Relaxed structures from a DFT study of the reaction N-Zr(NH2)2(NMe2)* + NH3 → N-Zr(NH2)3* + HNMe2 (co-reactant's ligand exchange; following N-H* + Zr(NMe2)4 → N-Zr(NMe2)3* + HNMe2 and then N-Zr(NMe2)3* + NH3 → N-Zr(NH2)(NMe2)2* + HNMe2 and then N-Zr(NH2)(NMe2)2* + NH3 → N-Zr(NH2)2(NMe2)* + HNMe2; the grafted Zr is bonded to one N, one NH and one NH2 of the surface) on β-Si3N4(0001) with 6.0 NH2 and 6.0 NH per nm²

They can include metastable forms, forms that only their symmetry keeps from distorting, and reference structures, such as a clean host or a free molecule. Many lattices were held, and may come from another functional. Learned potentials proposed many of the starting structures, and made any amorphous part.

A slab (2 C, 54 H, 72 N, 45 Si and 1 Zr atoms), relaxed in r2SCAN+rVV10 with the first 60 atoms held:
174
Lattice="13.1581 0 0 -6.5791 11.3953 0 0 0 27.5" pbc="T T F"
H 10.907 0.976 6
H 6.859 1.361 6
H 1.971 1.461 6
H 4.328 4.775 6
H 0.28 5.159 6
H 8.55 5.26 6
H -2.251 8.573 6
H 6.859 8.958 6
H 1.971 9.058 6
H 4.546 1.866 6.36
H -0.657 2.727 6.36
H 9.268 3.005 6.359
H -2.033 5.664 6.36
H 5.922 6.525 6.36
H 2.69 6.803 6.359
H 4.546 9.463 6.36
H -0.657 10.323 6.36
H -3.89 10.602 6.359
N 8.772 0 7.197
Si 10.487 0.212 7.197
Si 7.731 1.378 7.197
Si 1.52 2.207 7.197
N -0.203 2.392 7.197
N 4.609 2.426 7.197
N 8.752 2.779 7.197
N 2.193 3.798 7.197
Si 3.908 4.011 7.197
Si 1.152 5.177 7.197
Si 8.099 6.006 7.197
N -1.97 6.225 7.197
N 6.376 6.19 7.197
N 2.173 6.577 7.197
N -4.386 7.597 7.197
Si -2.672 7.809 7.197
Si 7.731 8.975 7.197
Si 1.52 9.804 7.197
N -0.203 9.989 7.197
N 4.609 10.023 7.197
N -4.406 10.375 7.197
N 4.386 0 8.649
N 10.985 1.02 8.649
N 1.97 1.372 8.649
N 6.782 1.406 8.649
Si 5.059 1.591 8.649
Si -1.152 2.42 8.649
Si 9.251 3.586 8.649
N -2.193 3.798 8.649
N 4.406 4.818 8.649
N 0.203 5.205 8.649
N 8.549 5.171 8.649
Si -1.52 5.39 8.649
Si 5.427 6.218 8.649
Si 2.672 7.384 8.649
N 4.386 7.597 8.649
N -2.173 8.617 8.649
N 1.97 8.969 8.649
N 6.782 9.003 8.649
Si 5.059 9.188 8.649
Si -1.152 10.017 8.649
Si -3.908 11.183 8.649
Si 10.492 0.199 10.101
Si 7.74 1.388 10.1
Si 1.507 2.213 10.091
N -0.218 2.387 10.091
N 4.613 2.415 10.097
N 8.758 2.794 10.095
N 2.192 3.8 10.138
Si 3.912 4.004 10.102
Si 1.158 5.194 10.108
Si 8.085 6.009 10.101
N -1.958 6.21 10.099
N 6.36 6.191 10.092
N 2.181 6.593 10.096
N -4.386 7.599 10.13
Si -2.664 7.795 10.103
Si 7.737 8.988 10.103
Si 1.508 9.804 10.101
N -0.217 9.987 10.093
N 4.62 10.012 10.095
N -4.397 10.39 10.095
N 2.193 11.394 10.125
N 1.974 1.38 11.537
Si 5.077 1.582 11.549
Si -1.171 2.403 11.545
N 10.979 1.005 11.553
N 6.795 1.407 11.553
Si 9.246 3.608 11.555
N 4.398 4.813 11.551
N 0.222 5.21 11.562
N 8.538 5.182 11.553
Si -1.495 5.386 11.565
Si 5.415 6.214 11.553
Si 2.667 7.4 11.561
N 4.386 7.605 11.65
N -2.168 8.599 11.556
N 1.952 8.975 11.556
N 6.799 9.029 11.559
Si 5.077 9.193 11.561
Si -1.159 9.999 11.552
Si -3.903 11.194 11.554
N -2.187 11.39 11.645
N -2.191 3.798 11.651
N -0.155 2.39 12.918
N 4.568 2.463 12.92
N 8.739 2.739 12.936
N 6.436 6.244 12.921
N -1.999 6.255 12.946
N 2.169 6.527 12.941
N -0.156 10.01 12.936
N 4.568 10.064 12.942
Si 10.476 0.239 13.028
Si 7.728 1.366 13.01
Si 1.537 2.22 12.97
Si 3.924 4.045 13.033
Si 8.127 6.023 13.014
Si -2.668 7.825 13.024
Si 7.729 8.973 13.024
Si 1.54 9.803 13.021
N -4.408 10.348 12.951
Si 1.125 5.178 13.056
N 8.765 0 13.173
N 2.207 3.796 13.224
N -4.376 7.613 13.179
H 9.504 2.676 13.611
H -0.515 3.045 13.613
H -2.394 5.627 13.647
H 2.916 6.485 13.638
H 6.097 6.926 13.602
H 4.151 9.43 13.625
H -3.653 10.291 13.636
H -0.538 10.632 13.645
H 4.707 1.933 13.771
N 10.845 1.151 14.434
N 4.392 4.933 14.416
N 8.684 5.192 14.421
N -2.232 8.731 14.435
N 6.727 8.897 14.427
N 2.103 8.98 14.426
N 6.74 1.356 14.45
N 1.834 1.493 14.543
N 0.292 4.984 14.516
H 5.364 5.211 14.46
H 8.393 4.233 14.55
H 1.816 8.023 14.578
H -1.24 8.858 14.594
H 6.042 9.628 14.564
H 1.333 0.615 14.653
H 2.811 1.297 14.74
H 11.757 1.471 14.732
H -0.474 5.607 14.739
H 6.399 2.263 14.75
H 7.209 0.912 15.231
H 10.264 0.952 15.237
H 4.08 4.478 15.281
H 8.622 5.721 15.281
H -2.681 8.387 15.275
H 7.205 8.661 15.287
H 2.108 9.513 15.285
Zr 1.22 3.599 15.869
H 0.69 6.758 16.313
H 3.757 2.372 16.468
H -0.1 1.257 16.635
N -0.214 2.261 16.567
N 3.198 3.211 16.574
H -0.966 2.538 17.188
C 0.801 6.417 17.343
H 3.57 3.718 17.369
N 0.964 4.982 17.388
H 1.667 6.941 17.786
H -0.087 6.739 17.915
H 1.203 3.44 18.798
C 1.099 4.527 18.756
H 1.984 4.968 19.249
H 0.222 4.808 19.363

A slab (2 C, 57 H, 73 N, 45 Si and 1 Zr atoms), relaxed in r2SCAN+rVV10 with the first 60 atoms held:
178
Lattice="13.1581 0 0 -6.5791 11.3953 0 0 0 27.5" pbc="T T F"
H 10.907 0.976 6
H 6.859 1.361 6
H 1.971 1.461 6
H 4.328 4.775 6
H 0.28 5.159 6
H 8.55 5.26 6
H -2.251 8.573 6
H 6.859 8.958 6
H 1.971 9.058 6
H 4.546 1.866 6.36
H -0.657 2.727 6.36
H 9.268 3.005 6.359
H -2.033 5.664 6.36
H 5.922 6.525 6.36
H 2.69 6.803 6.359
H 4.546 9.463 6.36
H -0.657 10.323 6.36
H -3.89 10.602 6.359
N 8.772 0 7.197
Si 10.487 0.212 7.197
Si 7.731 1.378 7.197
Si 1.52 2.207 7.197
N -0.203 2.392 7.197
N 4.609 2.426 7.197
N 8.752 2.779 7.197
N 2.193 3.798 7.197
Si 3.908 4.011 7.197
Si 1.152 5.177 7.197
Si 8.099 6.006 7.197
N -1.97 6.225 7.197
N 6.376 6.19 7.197
N 2.173 6.577 7.197
N -4.386 7.597 7.197
Si -2.672 7.809 7.197
Si 7.731 8.975 7.197
Si 1.52 9.804 7.197
N -0.203 9.989 7.197
N 4.609 10.023 7.197
N -4.406 10.375 7.197
N 4.386 0 8.649
N 10.985 1.02 8.649
N 1.97 1.372 8.649
N 6.782 1.406 8.649
Si 5.059 1.591 8.649
Si -1.152 2.42 8.649
Si 9.251 3.586 8.649
N -2.193 3.798 8.649
N 4.406 4.818 8.649
N 0.203 5.205 8.649
N 8.549 5.171 8.649
Si -1.52 5.39 8.649
Si 5.427 6.218 8.649
Si 2.672 7.384 8.649
N 4.386 7.597 8.649
N -2.173 8.617 8.649
N 1.97 8.969 8.649
N 6.782 9.003 8.649
Si 5.059 9.188 8.649
Si -1.152 10.017 8.649
Si -3.908 11.183 8.649
N 8.772 0 10.129
Si 10.493 0.201 10.103
Si 7.738 1.39 10.1
Si 1.505 2.208 10.102
N -0.22 2.392 10.097
N 4.617 2.414 10.093
N 8.759 2.793 10.094
N 2.193 3.799 10.13
Si 3.912 3.999 10.1
Si 1.157 5.188 10.106
Si 8.086 6.007 10.102
N -1.962 6.209 10.097
N 6.362 6.191 10.094
N 2.183 6.588 10.091
N -4.385 7.597 10.131
Si -2.664 7.795 10.102
Si 7.739 8.987 10.101
Si 1.505 9.805 10.098
N -0.22 9.988 10.094
N 4.618 10.011 10.094
N -4.399 10.389 10.094
Si 2.672 7.399 11.547
N 1.952 8.97 11.55
N 4.382 -0.001 11.644
N 10.989 1.002 11.557
N 1.951 1.377 11.553
N 6.792 1.415 11.552
Si 5.073 1.584 11.551
Si -1.161 2.406 11.562
Si 9.246 3.601 11.557
N 4.415 4.804 11.554
N 0.219 5.221 11.562
N 8.528 5.174 11.558
Si -1.499 5.383 11.56
Si 5.418 6.21 11.553
N 4.389 7.6 11.643
N -2.169 8.597 11.558
N 6.795 9.017 11.555
Si 5.076 9.188 11.556
Si -1.168 10.005 11.553
Si -3.917 11.2 11.557
N -2.192 3.796 11.653
N -0.155 2.401 12.946
N 4.569 2.448 12.936
N 8.745 2.726 12.938
N -2.029 6.244 12.942
N 6.414 6.219 12.944
N 2.193 6.514 12.923
N -0.162 10.019 12.933
N 4.561 10.052 12.939
N -4.409 10.324 12.939
Si 10.476 0.23 13.024
Si 7.719 1.36 13.013
Si 1.542 2.201 13.024
Si 3.898 4.019 13.006
Si 1.146 5.159 13.041
Si 8.111 6.007 13.019
Si -2.686 7.822 13.019
Si 7.722 8.963 13.019
Si 1.532 9.81 13.002
N 2.199 3.791 13.167
N 8.767 7.596 13.182
N 2.189 11.392 13.172
H 4.124 1.811 13.6
H 9.512 2.657 13.61
H -2.479 5.611 13.606
H 2.945 6.494 13.608
H 6.085 6.914 13.617
H 4.166 9.419 13.634
H -3.657 10.287 13.628
H -0.495 10.705 13.613
H -0.507 3.034 13.664
N 10.862 1.135 14.431
N 6.72 1.282 14.423
N 2.131 1.403 14.427
N 8.674 5.171 14.427
H -0.549 5.807 14.418
N -2.242 8.721 14.429
N 2.056 8.943 14.415
N 6.715 8.887 14.425
H 6.033 2.015 14.544
H 8.375 4.211 14.54
N 4.353 4.865 14.465
H 5.346 5.073 14.514
N 0.241 5.164 14.486
H 1.665 8.006 14.45
H -1.256 8.921 14.545
H 1.849 0.46 14.646
H 6.07 9.652 14.572
H 11.788 1.469 14.653
H 2.324 1.979 15.241
H 4.081 4.267 15.247
H 10.337 0.915 15.265
H 7.221 1.097 15.282
H 8.582 5.694 15.288
H -2.641 8.355 15.285
H 7.216 8.662 15.275
H 1.861 9.458 15.267
H 3.11 6.07 15.808
H 0.082 1.744 16.203
H -1.937 5.138 16.291
H 2.027 7.189 16.318
Zr 0.705 4.459 16.405
N 2.393 6.264 16.519
N -0.275 2.619 16.573
N 2.523 3.518 16.977
H -2.113 6.698 17.116
H -1.05 2.405 17.19
H 3.411 3.927 17.245
C -1.801 5.649 17.255
H 2.47 2.604 17.413
H 2.872 6.323 17.412
N -0.43 5.549 17.713
H -2.507 5.183 17.964
H -0.459 7.262 18.95
C -0.213 6.186 18.984
H 0.833 6.089 19.287
H -0.831 5.74 19.78

A slab (2 C, 57 H, 73 N, 45 Si and 1 Zr atoms), relaxed in r2SCAN+rVV10 with the first 60 atoms held:
178
Lattice="13.1581 0 0 -6.5791 11.3953 0 0 0 27.5" pbc="T T F"
H 10.907 0.976 6
H 6.859 1.361 6
H 1.971 1.461 6
H 4.328 4.775 6
H 0.28 5.159 6
H 8.55 5.26 6
H -2.251 8.573 6
H 6.859 8.958 6
H 1.971 9.058 6
H 4.546 1.866 6.36
H -0.657 2.727 6.36
H 9.268 3.005 6.359
H -2.033 5.664 6.36
H 5.922 6.525 6.36
H 2.69 6.803 6.359
H 4.546 9.463 6.36
H -0.657 10.323 6.36
H -3.89 10.602 6.359
N 8.772 0 7.197
Si 10.487 0.212 7.197
Si 7.731 1.378 7.197
Si 1.52 2.207 7.197
N -0.203 2.392 7.197
N 4.609 2.426 7.197
N 8.752 2.779 7.197
N 2.193 3.798 7.197
Si 3.908 4.011 7.197
Si 1.152 5.177 7.197
Si 8.099 6.006 7.197
N -1.97 6.225 7.197
N 6.376 6.19 7.197
N 2.173 6.577 7.197
N -4.386 7.597 7.197
Si -2.672 7.809 7.197
Si 7.731 8.975 7.197
Si 1.52 9.804 7.197
N -0.203 9.989 7.197
N 4.609 10.023 7.197
N -4.406 10.375 7.197
N 4.386 0 8.649
N 10.985 1.02 8.649
N 1.97 1.372 8.649
N 6.782 1.406 8.649
Si 5.059 1.591 8.649
Si -1.152 2.42 8.649
Si 9.251 3.586 8.649
N -2.193 3.798 8.649
N 4.406 4.818 8.649
N 0.203 5.205 8.649
N 8.549 5.171 8.649
Si -1.52 5.39 8.649
Si 5.427 6.218 8.649
Si 2.672 7.384 8.649
N 4.386 7.597 8.649
N -2.173 8.617 8.649
N 1.97 8.969 8.649
N 6.782 9.003 8.649
Si 5.059 9.188 8.649
Si -1.152 10.017 8.649
Si -3.908 11.183 8.649
Si 10.492 0.198 10.101
Si 7.741 1.388 10.1
Si 1.508 2.214 10.09
N -0.217 2.387 10.088
N 4.616 2.415 10.095
N 8.757 2.795 10.095
N 2.193 3.802 10.139
Si 3.914 4.003 10.106
Si 1.158 5.193 10.107
Si 8.083 6.01 10.1
N -1.958 6.212 10.097
N 6.357 6.191 10.095
N 2.181 6.594 10.097
N -4.387 7.6 10.131
Si -2.664 7.796 10.103
Si 7.736 8.99 10.104
Si 1.508 9.804 10.101
N -0.217 9.988 10.093
N 4.618 10.009 10.096
N -4.399 10.391 10.097
N 2.193 11.394 10.126
N 1.977 1.387 11.537
Si 5.079 1.583 11.547
Si -1.17 2.406 11.541
N 10.981 1.006 11.552
N 6.798 1.409 11.552
Si 9.247 3.609 11.553
N -2.192 3.8 11.646
N 4.402 4.804 11.558
N 0.223 5.212 11.559
N 8.538 5.184 11.553
Si -1.494 5.386 11.561
Si 5.411 6.208 11.558
Si 2.661 7.398 11.565
N -2.168 8.602 11.555
N 1.952 8.976 11.558
N 6.796 9.027 11.56
Si 5.073 9.189 11.562
Si -1.159 10.003 11.553
Si -3.905 11.2 11.555
N -2.188 11.392 11.645
N 4.381 7.6 11.657
N -0.154 2.4 12.907
N 4.574 2.462 12.916
N 8.742 2.741 12.937
N 6.437 6.246 12.923
N -2.01 6.256 12.94
N 2.151 6.528 12.95
N -0.156 10.017 12.937
N 4.565 10.063 12.943
N -4.413 10.352 12.949
Si 10.48 0.243 13.029
Si 7.726 1.372 13.014
Si 1.536 2.228 12.97
Si 8.127 6.025 13.011
Si -2.672 7.828 13.021
Si 7.727 8.977 13.022
Si 1.54 9.813 13.018
Si 3.933 4.039 13.054
Si 1.111 5.168 13.063
N 8.769 0.007 13.179
N 2.213 3.803 13.248
N -4.378 7.616 13.182
H 9.505 2.684 13.615
H -0.497 3.074 13.596
H -2.422 5.625 13.628
H 2.893 6.51 13.648
H 6.1 6.931 13.601
H 4.146 9.431 13.627
H -3.668 10.314 13.645
H -0.522 10.666 13.632
H 4.576 1.892 13.753
N 10.868 1.155 14.435
N 6.736 1.341 14.444
N 8.685 5.193 14.424
N -2.231 8.731 14.433
N 6.726 8.902 14.429
N 2.096 8.978 14.424
N 1.804 1.517 14.535
H 8.362 4.241 14.546
N 4.443 4.84 14.451
N 0.225 4.941 14.487
H 5.364 5.242 14.514
H -0.529 5.598 14.649
H 1.771 8.029 14.553
H -1.241 8.881 14.579
H 6.043 9.636 14.561
H 1.337 0.625 14.662
H 11.799 1.442 14.709
H 6.279 2.208 14.704
H 2.753 1.442 14.887
H 7.223 0.965 15.248
H 3.789 5.091 15.203
H 10.318 0.927 15.253
H 8.575 5.727 15.278
H -2.672 8.387 15.278
H 7.213 8.683 15.288
H 2.065 9.508 15.285
Zr 1.282 3.627 15.902
H -1.961 4.704 16.03
H 2.052 6.398 16.155
N 2.319 5.462 16.443
H 0.215 1.15 16.576
N -0.007 2.134 16.68
N 3.022 2.89 16.856
H 3.93 3.338 16.899
H 0.02 5.702 17.003
C -1.753 4.678 17.1
H 3.093 1.978 17.294
N -0.312 4.8 17.338
H 2.924 5.54 17.254
H -0.669 2.202 17.442
H -2.107 3.719 17.484
H -2.316 5.476 17.605
C 0.017 4.7 18.763
H 1.082 4.894 18.894
H -0.194 3.686 19.111
H -0.564 5.408 19.37

A slab (2 C, 57 H, 73 N, 45 Si and 1 Zr atoms), relaxed in r2SCAN+rVV10 with the first 60 atoms held:
178
Lattice="13.1581 0 0 -6.5791 11.3953 0 0 0 27.5" pbc="T T F"
H 10.907 0.976 6
H 6.859 1.361 6
H 1.971 1.461 6
H 4.328 4.775 6
H 0.28 5.159 6
H 8.55 5.26 6
H -2.251 8.573 6
H 6.859 8.958 6
H 1.971 9.058 6
H 4.546 1.866 6.36
H -0.657 2.727 6.36
H 9.268 3.005 6.359
H -2.033 5.664 6.36
H 5.922 6.525 6.36
H 2.69 6.803 6.359
H 4.546 9.463 6.36
H -0.657 10.323 6.36
H -3.89 10.602 6.359
N 8.772 0 7.197
Si 10.487 0.212 7.197
Si 7.731 1.378 7.197
Si 1.52 2.207 7.197
N -0.203 2.392 7.197
N 4.609 2.426 7.197
N 8.752 2.779 7.197
N 2.193 3.798 7.197
Si 3.908 4.011 7.197
Si 1.152 5.177 7.197
Si 8.099 6.006 7.197
N -1.97 6.225 7.197
N 6.376 6.19 7.197
N 2.173 6.577 7.197
N -4.386 7.597 7.197
Si -2.672 7.809 7.197
Si 7.731 8.975 7.197
Si 1.52 9.804 7.197
N -0.203 9.989 7.197
N 4.609 10.023 7.197
N -4.406 10.375 7.197
N 4.386 0 8.649
N 10.985 1.02 8.649
N 1.97 1.372 8.649
N 6.782 1.406 8.649
Si 5.059 1.591 8.649
Si -1.152 2.42 8.649
Si 9.251 3.586 8.649
N -2.193 3.798 8.649
N 4.406 4.818 8.649
N 0.203 5.205 8.649
N 8.549 5.171 8.649
Si -1.52 5.39 8.649
Si 5.427 6.218 8.649
Si 2.672 7.384 8.649
N 4.386 7.597 8.649
N -2.173 8.617 8.649
N 1.97 8.969 8.649
N 6.782 9.003 8.649
Si 5.059 9.188 8.649
Si -1.152 10.017 8.649
Si -3.908 11.183 8.649
N 8.772 0.001 10.136
Si 10.493 0.201 10.1
Si 7.736 1.389 10.103
Si 1.507 2.209 10.102
N -0.22 2.39 10.094
N 4.617 2.412 10.095
N 8.76 2.791 10.095
N 2.191 3.799 10.126
Si 3.912 3.998 10.103
Si 1.157 5.19 10.106
Si 8.083 6.007 10.1
N -1.966 6.21 10.092
N 6.36 6.19 10.095
N 2.18 6.592 10.093
N -4.386 7.597 10.135
Si -2.665 7.798 10.101
Si 7.738 8.988 10.102
Si 1.506 9.804 10.103
N -0.218 9.99 10.094
N 4.618 10.012 10.094
N -4.396 10.387 10.093
Si -1.499 5.386 11.55
N 4.388 0.003 11.647
N 10.991 1.004 11.558
N 1.95 1.372 11.553
N 6.796 1.425 11.56
Si 5.072 1.595 11.563
Si -1.159 2.411 11.555
Si 9.247 3.6 11.553
N 4.41 4.797 11.554
N 0.215 5.228 11.558
N 8.53 5.172 11.557
Si 5.408 6.2 11.555
Si 2.665 7.397 11.556
N 4.385 7.596 11.642
N -2.163 8.6 11.555
N 1.953 8.975 11.557
N 6.793 9.021 11.556
Si 5.073 9.179 11.553
Si -1.161 10.01 11.555
Si -3.909 11.199 11.553
N -2.193 3.799 11.653
N -0.158 2.425 12.938
N 4.563 2.46 12.944
N 8.759 2.724 12.941
N -2.051 6.244 12.927
N 6.416 6.22 12.935
N 2.177 6.526 12.937
N -0.156 10.025 12.938
N 4.554 10.04 12.937
N -4.392 10.311 12.931
Si 10.475 0.219 13.009
Si 7.721 1.362 13.023
Si 1.545 2.211 13.017
Si 3.891 4.034 13.031
Si 1.14 5.168 13.045
Si 8.104 6.017 13.005
Si -2.69 7.831 13.013
Si 7.72 8.963 13.017
Si 1.537 9.804 13.021
N 8.774 0.002 13.191
N 2.187 3.8 13.158
N 8.766 7.598 13.182
H 4.141 1.836 13.635
H 9.514 2.677 13.622
H -0.474 3.139 13.595
H -2.52 5.613 13.575
H 2.943 6.468 13.612
H 6.067 6.885 13.625
H 4.117 9.406 13.608
H -3.633 10.261 13.612
H -0.495 10.707 13.618
H -0.633 5.79 14.293
H 1.807 0.389 14.449
N 10.978 1.089 14.443
N 6.724 1.298 14.429
N 2.085 1.363 14.422
N 4.296 4.94 14.425
N 0.164 5.164 14.445
N 8.633 5.172 14.444
N -2.238 8.725 14.418
N 6.721 8.897 14.426
N 2.096 8.969 14.426
H 11.989 1.213 14.475
H 8.26 4.228 14.502
H 1.817 8.001 14.532
H -1.255 8.939 14.529
H 6.034 9.632 14.532
H 6.033 2.025 14.561
H 5.254 5.158 14.648
H 3.691 4.835 15.238
H 10.666 0.59 15.272
H 7.201 1.065 15.289
H 1.771 1.822 15.276
H 8.357 5.698 15.268
H -2.637 8.379 15.281
H 7.231 8.745 15.287
H 1.997 9.482 15.293
H 11.014 3.001 15.472
H 10.451 4.526 15.544
N -2.085 3.867 16.022
H -0.058 7.509 16.289
Zr 0.255 4.52 16.427
H -0.534 1.785 16.758
H 2.887 3.641 16.834
H 10.643 3.661 16.92
N 2.297 4.465 16.909
N 0.164 2.485 16.977
C -0.372 7.392 17.333
H -1.372 7.848 17.434
H 0.889 2.043 17.529
H 2.764 5.117 17.53
N -0.371 5.997 17.717
H 0.316 7.987 17.958
C -0.808 5.804 19.08
H -1.837 6.171 19.239
H -0.785 4.742 19.346
H -0.163 6.339 19.796

A slab (2 C, 57 H, 73 N, 45 Si and 1 Zr atoms), relaxed in r2SCAN+rVV10 with the first 60 atoms held:
178
Lattice="13.1581 0 0 -6.5791 11.3953 0 0 0 27.5" pbc="T T F"
H 10.907 0.976 6
H 6.859 1.361 6
H 1.971 1.461 6
H 4.328 4.775 6
H 0.28 5.159 6
H 8.55 5.26 6
H -2.251 8.573 6
H 6.859 8.958 6
H 1.971 9.058 6
H 4.546 1.866 6.36
H -0.657 2.727 6.36
H 9.268 3.005 6.359
H -2.033 5.664 6.36
H 5.922 6.525 6.36
H 2.69 6.803 6.359
H 4.546 9.463 6.36
H -0.657 10.323 6.36
H -3.89 10.602 6.359
N 8.772 0 7.197
Si 10.487 0.212 7.197
Si 7.731 1.378 7.197
Si 1.52 2.207 7.197
N -0.203 2.392 7.197
N 4.609 2.426 7.197
N 8.752 2.779 7.197
N 2.193 3.798 7.197
Si 3.908 4.011 7.197
Si 1.152 5.177 7.197
Si 8.099 6.006 7.197
N -1.97 6.225 7.197
N 6.376 6.19 7.197
N 2.173 6.577 7.197
N -4.386 7.597 7.197
Si -2.672 7.809 7.197
Si 7.731 8.975 7.197
Si 1.52 9.804 7.197
N -0.203 9.989 7.197
N 4.609 10.023 7.197
N -4.406 10.375 7.197
N 4.386 0 8.649
N 10.985 1.02 8.649
N 1.97 1.372 8.649
N 6.782 1.406 8.649
Si 5.059 1.591 8.649
Si -1.152 2.42 8.649
Si 9.251 3.586 8.649
N -2.193 3.798 8.649
N 4.406 4.818 8.649
N 0.203 5.205 8.649
N 8.549 5.171 8.649
Si -1.52 5.39 8.649
Si 5.427 6.218 8.649
Si 2.672 7.384 8.649
N 4.386 7.597 8.649
N -2.173 8.617 8.649
N 1.97 8.969 8.649
N 6.782 9.003 8.649
Si 5.059 9.188 8.649
Si -1.152 10.017 8.649
Si -3.908 11.183 8.649
N 8.772 0 10.131
Si 10.493 0.202 10.103
Si 7.738 1.39 10.1
Si 1.504 2.208 10.102
N -0.221 2.392 10.097
N 4.617 2.414 10.093
N 8.759 2.792 10.094
N 2.192 3.798 10.13
Si 3.912 3.999 10.1
Si 1.157 5.188 10.106
Si 8.086 6.006 10.102
N -1.962 6.209 10.097
N 6.361 6.191 10.094
N 2.182 6.588 10.091
N -4.386 7.596 10.131
Si -2.664 7.795 10.102
Si 7.738 8.987 10.101
Si 1.505 9.805 10.098
N -0.22 9.987 10.094
N 4.618 10.011 10.095
N -4.4 10.388 10.094
Si 5.074 1.584 11.55
Si 2.672 7.398 11.547
N 10.988 1.001 11.558
N 1.949 1.375 11.552
N 6.792 1.417 11.552
Si -1.161 2.405 11.563
Si 9.245 3.6 11.557
N 4.415 4.804 11.554
N 0.219 5.222 11.563
N 8.527 5.173 11.558
Si -1.499 5.383 11.56
Si 5.418 6.21 11.554
N 4.389 7.6 11.645
N -2.168 8.596 11.557
N 1.952 8.97 11.551
N 6.794 9.017 11.556
Si 5.075 9.188 11.557
Si -1.168 10.005 11.552
Si -3.917 11.2 11.556
N -2.197 11.394 11.642
N 10.965 3.796 11.654
N -0.155 2.404 12.945
N 4.566 2.446 12.933
N 8.745 2.726 12.938
N -2.029 6.243 12.943
N 6.415 6.219 12.945
N 2.194 6.512 12.923
N -0.164 10.022 12.932
N 4.559 10.051 12.94
N -4.407 10.322 12.938
Si 10.474 0.23 13.025
Si 7.719 1.361 13.014
Si 1.542 2.201 13.025
Si 3.896 4.017 13.005
Si 1.145 5.159 13.042
Si 8.112 6.007 13.019
Si -2.686 7.822 13.019
Si 7.723 8.963 13.019
Si 1.53 9.811 13.002
N 2.198 3.791 13.17
N 8.767 7.596 13.183
N 2.188 11.393 13.176
H 4.119 1.809 13.596
H 9.513 2.657 13.609
H -2.482 5.61 13.604
H 2.945 6.498 13.61
H 6.087 6.915 13.618
H 4.163 9.417 13.634
H -3.651 10.282 13.622
H -0.497 10.71 13.61
H -0.507 3.037 13.664
N 10.86 1.138 14.429
N 6.715 1.285 14.421
N 2.135 1.399 14.423
N 8.679 5.173 14.426
H -0.562 5.795 14.413
H 1.647 8.002 14.435
N -2.244 8.725 14.425
N 2.044 8.938 14.415
N 6.717 8.891 14.427
H 6.029 2.018 14.54
H 8.385 4.212 14.543
N 4.363 4.855 14.466
H 5.356 5.066 14.501
N 0.238 5.165 14.485
H -1.26 8.933 14.542
H 1.864 0.45 14.632
H 11.783 1.479 14.649
H 6.068 9.656 14.561
H 2.325 1.969 15.242
H 4.108 4.244 15.243
H 10.339 0.911 15.264
H 7.213 1.096 15.282
H 8.59 5.699 15.286
H -2.65 8.375 15.283
H 7.226 8.691 15.279
H 1.827 9.446 15.266
H 3.144 6.024 15.781
H 0.12 1.721 16.126
H 2.065 7.162 16.25
Zr 0.719 4.443 16.394
H -1.948 5.641 16.364
N -0.235 2.584 16.525
N 2.414 6.236 16.475
N 2.531 3.501 16.987
H -0.997 2.354 17.151
H 3.423 3.913 17.237
H 2.481 2.592 17.432
C -1.709 5.932 17.395
H 2.872 6.306 17.379
H -1.795 7.031 17.462
N -0.391 5.472 17.772
H -2.492 5.503 18.042
C -0.044 5.81 19.129
H -0.033 6.901 19.292
H 0.948 5.42 19.38
H -0.757 5.385 19.853
